crystal; symmetry; theory; alloy formation enthalpy from the F-43m parent compounds InSb and InBi [meV/atom]
cubic BiIn4Sb3; P-43m; MACE-MPA-0 (machine-learned potential); 2.543